DFT results

| Crystal | System | Theory | Result |
|---|---|---|---|
| fourth transition state in the aqueous cleavage of the Si-N bond of Si(NH2)(OH)2-NH2 (a cluster model of silicon nitride) by OH⁻ | 3 further explicit waters, etchant at 1 mol/L, associative path; at this point: H transfer | B3LYP-D4/C-PCM | Si-N bond distance (bond to the leaving group) 1.893 Å; magnitude of the imaginary vibrational frequency 1039 cm⁻¹ |
| third transition state for Si–N bond cleavage by aqueous HF2⁻ in the silicon nitride cluster model SiH(OH)2-NHSiH3 | 3 further explicit waters, etchant at 1 mol/L, associative path; at this point: Si-N breaks | B3LYP-D4/C-PCM | Si-N bond distance (bond to the leaving group) 2.886 Å; magnitude of the imaginary vibrational frequency 115 cm⁻¹ |
| third intermediate in the aqueous cleavage of the Si-N bond of Si(NH2)3-NHSi(CH3)3 (a cluster model of SiCN) by HF2⁻ | 3 further explicit waters, etchant at 1 mol/L, associative path; at this point: adduct | B3LYP-D4/C-PCM | Si-N bond distance (bond to the leaving group) 2.038 Å; length of the new Si-F bond 1.732 Å; angle between the newly bound group and the leaving group at the reaction center 178 ° |
| the first transition state in the aqueous cleavage of the Si-N bond of SiH(NH2)2-NHSiH3 (a cluster model of hydrogen-rich nitride or polysilazane) by HF with H3O⁺ | 3 further explicit waters, etchant at 1 mol/L, its parts already together, associative path; at this point: Si-F forms and 4 H transfers | B3LYP-D4/C-PCM | Si-N bond distance (bond to the leaving group) 1.706 Å; magnitude of the imaginary vibrational frequency 158 cm⁻¹; Si···F distance for the bond being formed 2.357 Å; angle between the incoming and leaving groups at the reaction center 84 ° |
| first intermediate in the aqueous cleavage of the Si-N bond of Si(NHSiH3)3-NH2 (a cluster model of silicon nitride) by F⁻ | 3 further explicit waters, etchant at 1 mol/L, associative path; at this point: adduct | B3LYP-D4/C-PCM | Si-N bond distance (bond to the leaving group) 1.836 Å; length of the new Si-F bond 1.842 Å; angle between the newly bound group and the leaving group at the reaction center 177 ° |
| gaseous Si(NMe2)(OEt) | name: (dimethylamido)(ethoxo)silicon | ωB97X-D3(BJ) | Si–N separation 1.710 Å; Si–O separation 1.663 Å; N–Si–O angle 100 ° |
| fourth intermediate in the aqueous cleavage of the Si-N bond of Si(NH2)2F-NHSiH3 (a cluster model of silicon nitride) by two HF | 3 further explicit waters, etchant at 1 mol/L, its parts already together, associative path; at this point: adduct | B3LYP-D4/C-PCM | Si-N bond distance (bond to the leaving group) 1.988 Å |
| the second intermediate in the aqueous cleavage of the Si-N bond of Si(NH2)3-N(SiH3)2 (a cluster model of silicon nitride) by NH3 | 3 further explicit waters, etchant at 1 mol/L, associative path; at this point: adduct | B3LYP-D4/C-PCM | Si-N bond distance (bond to the leaving group) 1.863 Å; length of the new Si-O bond 1.766 Å; angle between the newly bound group and the leaving group at the reaction center 90 ° |
| intermediate in the aqueous cleavage of the Si-N bond of Si(OH)3-N(CH3)2 (a cluster model of SiCN) by HF with H3O⁺ | 3 further explicit waters, etchant at 1 mol/L, its parts already together, associative path; at this point: adduct | B3LYP-D4/C-PCM | Si-N bond distance (bond to the leaving group) 1.985 Å; length of the new Si-F bond 1.709 Å; angle between the newly bound group and the leaving group at the reaction center 179 ° |
| second transition structure in the reaction where H2SO4 cleaves the Si–N bond of Si(OH)3–NHSiH3 (a molecular model of silicon nitride) in water | 3 further explicit waters, etchant at 1 mol/L, its parts already together, associative path; at this point: Si-N breaks | B3LYP-D4/C-PCM | Si-N bond distance (bond to the leaving group) 2.567 Å; magnitude of the imaginary vibrational frequency 129 cm⁻¹ |
| first transition state in the aqueous cleavage of the Si-N bond of Si(NHSiH3)2F-NHSiH3 (a cluster model of silicon nitride) by HF2⁻ with NH4⁺ | 3 further explicit waters, etchant at 1 mol/L, its parts already together, associative path; at this point: Si-F forms | B3LYP-D4/C-PCM | Si-N bond distance (bond to the leaving group) 1.713 Å; magnitude of the imaginary vibrational frequency 75 cm⁻¹; Si···F distance for the bond being formed 2.354 Å; angle between the incoming and leaving groups at the reaction center 86 ° |
| the fourth transition state in the aqueous cleavage of the Si-N bond of Si(NH2)3-NHSiF3 (a cluster model of silicon nitride) by HF with H3O⁺ | 3 further explicit waters, etchant at 1 mol/L, its parts already together, associative path; at this point: Si-F forms | B3LYP-D4/C-PCM | Si-N bond distance (bond to the leaving group) 1.741 Å; magnitude of the imaginary vibrational frequency 121 cm⁻¹; Si···F distance for the bond being formed 2.643 Å; angle between the incoming and leaving groups at the reaction center 176 ° |
| transition state of the gas-phase reaction Si(CH3)3(N(CH3)2) + cyclo[OSiH2OSiH2] → Si(CH3)3(OSiH2OSiH2N(CH3)2) | singlet path; second reactant: a molecular model of a siloxane ring of two Si; surface modeled: silica | ωB97X-D3(BJ) | Si-N distance (breaking bond) 1.98 Å; MBO(Si–N) for the breaking bond 0.62; Si-O distance (breaking bond) 2.23 Å; MBO(Si–O) for the breaking bond 0.32; incipient Si–O bond distance 1.92 Å; Mayer bond order of the developing silicon–oxygen bond 0.60 |
| transition state 3 in the aqueous-phase Si–N scission of the SiCN model cluster Si(NH2)3-N(CH3)SiH3 by H3PO4 | 3 further explicit waters, etchant at 1 mol/L, associative path; at this point: 2 H transfers | B3LYP-D4/C-PCM | Si-N bond distance (bond to the leaving group) 1.983 Å; magnitude of the imaginary vibrational frequency 963 cm⁻¹ |
| third transition state in the aqueous cleavage of the Si-N bond of Si(NH2)3-NHCH3 (a cluster model of SiCN) by acid hydrolysis with H3O⁺ | 3 further explicit waters, etchant at 1 mol/L, associative path; at this point: Si-N breaks | B3LYP-D4/C-PCM | Si-N bond distance (bond to the leaving group) 2.878 Å; magnitude of the imaginary vibrational frequency 66 cm⁻¹ |
| gaseous Si(NH2)(OMe)2⁺ | singlet, cation of: amidodimethoxosilicon | ωB97X-D3(BJ) | Si–N separation 1.640 Å; Si–O interatomic distance (central atom to ligand) 1.561 Å; smallest nitrogen–silicon–oxygen angle 117 °; maximum N-Si-O angle 123 °; angle O-Si-O 120 ° |
| aqueous-phase Si(NHSiH3)2F-NHSiH3 | prior to attack on the bond marked by the dash | B3LYP-D4/C-PCM | Si-N bond distance (bond to the leaving group) 1.703 Å |
| second transition state in the aqueous cleavage of the Si-N bond of Si(OSiH3)2(OH)-NHSiH3 (a cluster model of silicon oxynitride) by HF2⁻ | 3 further explicit waters, etchant at 1 mol/L, associative path; at this point: Si-N breaks | B3LYP-D4/C-PCM | Si-N bond distance (bond to the leaving group) 2.534 Å; magnitude of the imaginary vibrational frequency 141 cm⁻¹ |
| the second intermediate in the aqueous cleavage of the Si-N bond of Si(NH2)3-NHSiH3 (a cluster model of silicon nitride) by H2F3⁻ | 3 further explicit waters, etchant at 1 mol/L, associative path; at this point: adduct | B3LYP-D4/C-PCM | Si-N bond distance (bond to the leaving group) 1.860 Å; length of the new Si-F bond 1.717 Å; angle between the newly bound group and the leaving group at the reaction center 89 ° |
| aqueous-phase SiCl(OH)2-NHSiH3 | prior to attack on the bond marked by the dash | B3LYP-D4/C-PCM | Si-N bond distance (bond to the leaving group) 1.688 Å |
| fifth transition state in the aqueous cleavage of the Si-N bond of Si(NH2)2F-NHSiH3 (a cluster model of silicon nitride) by HF with HCl | 3 further explicit waters, etchant at 1 mol/L, its parts already together, associative path; at this point: Si-N breaks | B3LYP-D4/C-PCM | Si-N bond distance (bond to the leaving group) 3.059 Å; magnitude of the imaginary vibrational frequency 62 cm⁻¹ |
| first intermediate in silicon nitride wet etching, modeled as aqueous Si-N hydrolysis of the SiF3-N(SiH3)2 cluster with assistance from H2SO4 | 3 further explicit waters, etchant at 1 mol/L, its parts already together, associative path; at this point: adduct | B3LYP-D4/C-PCM | Si-N bond distance (bond to the leaving group) 1.736 Å; length of the new Si-O bond 1.713 Å; angle between the newly bound group and the leaving group at the reaction center 122 ° |
| the second transition state in the aqueous cleavage of the Si-N bond of Si(NHSiH3)2(OH)-NHSiH3 (a cluster model of silicon nitride) by water (helped by HF) | 3 further explicit waters, etchant at 1 mol/L, associative path; at this point: Si-N breaks and H transfer | B3LYP-D4/C-PCM | Si-N bond distance (bond to the leaving group) 2.368 Å; magnitude of the imaginary vibrational frequency 137 cm⁻¹ |
| the second transition state in the aqueous cleavage of the Si-N bond of SiH3-NHSiH3 (a cluster model of hydrogen-rich nitride or polysilazane) by F⁻ | 3 further explicit waters, etchant at 1 mol/L, associative path; at this point: H transfer | B3LYP-D4/C-PCM | Si-N bond distance (bond to the leaving group) 1.982 Å; magnitude of the imaginary vibrational frequency 819 cm⁻¹ |